First-principles data

crystal	symmetry	system	method	remark	result
NbZr2Te6	C2/m, no. 12	-	rVV10	-	bulk elastic modulus 30 GPa
Co3Fe13	P4/mmm, no. 123	point defect V_Co^0 (site 1 of 3), 32-atom host supercell	r2SCAN	-	mean outward displacement of first-shell atoms from the defect site -0.083 Å; maximum host-atom displacement 0.083 Å
HfZr2V2N5	R-3m	neutral N vacancy (next to 6 Zr), 40-atom cell	PBEsol+DMFT	-	largest long-lived d-shell local moment in the paramagnetic state 1.845 Bohr magnetons; highest instantaneous on-site magnetic moment of the d electrons 2.372 Bohr magnetons
Pd2PtZr	P4/mmm, no. 123	-	r2SCAN-L	-	DOS within ~0.4 eV of E_F 0.550 states/eV per atom
SnHgAg2S2Te2	C2, no. 5	-	r2SCAN	-	cell parameter a 13.76 Å; cell length b 6.090 Å; lattice parameter c 6.089 Å
In2Au4Sb	P21/m, no. 11	point defect In_Sb^0, 28-atom host supercell	PBEsol	-	DOS within ~0.4 eV of E_F 0.373 states/eV per atom
CaSiO3-walstromite	-	point defect Sr_Ca (site 1 of 3), 1 out of 6	r2SCAN+D3(BJ)-ATM	-	calculated largest spacing between adjacent energy levels near the Fermi level 5.357 eV; calculated energy of the lowest unoccupied state relative to the highest occupied state 5.357 eV
TiNaCs2Cl6	Fm-3m, no. 225	-	PET-OMat-S (machine-learned potential)	without LO-TO splitting	highest optical phonon frequency at Γ 277 cm-1
PtTi2	I4/mmm, no. 139	(100) surface, 11.0 Å thick film	PBEsol	-	vacuum work function 3.8 eV
WV2CrN4	P-6m2, no. 187	point defect Vac_V^0, 32-atom host supercell	HSE06	doubtful	net spin magnetic moment per cell 0.222 Bohr magnetons; max. atomic spin moment m_s 2.473 Bohr magnetons
LaGeI	P-3m1, no. 164	2D form, number of layers: 2	HSE06+D3(BJ)	-	calculated band gap E_g 0.0 eV
H2Cu3O2F4	P21/c	-	MN15	not the ground state	calculated largest spacing between adjacent energy levels near the Fermi level 5.749 eV; calculated energy of the lowest unoccupied state relative to the highest occupied state 5.749 eV; max. atomic spin moment m_s 0.783 Bohr magnetons